First-principles data

formula, space group, case, method, remark, result
MgZnO2, Pmc2_1, "Ta replacing Zn, ordered alloy", HSE06, this charge state isn't settled, "minimum Ta–O interatomic distance in charge state +3 1.88 Å; Ta displacement from the ideal lattice site, charge state +3 0.25 Å; minimum Ta–O interatomic distance in charge state +2 1.88 Å; Ta displacement from the ideal lattice site, charge state +2 0.24 Å; minimum Ta–O interatomic distance in charge state +1 1.86 Å; Ta displacement from the ideal lattice site, charge state +1 0.18 Å"
ZrSiO4, I41/amd, interstitial Ta, r²SCAN, this charge state isn't settled, minimum Ta–O interatomic distance in charge state +5 1.81 Å; minimum Ta–O interatomic distance in charge state +4 1.96 Å; minimum Ta–O interatomic distance in charge state +3 2.01 Å; minimum Ta–O interatomic distance in charge state +2 2.09 Å; minimum Ta–O interatomic distance in charge state +1 2.14 Å; minimum Ta–O interatomic distance in charge state 0 2.18 Å
α-niobium dioxide, I4_1/a, Ta interstitial, DD-RSH-CAM, this charge state isn't settled, minimum Ta–O interatomic distance in charge state +3 2.10 Å; minimum Ta–O interatomic distance in charge state +1 2.10 Å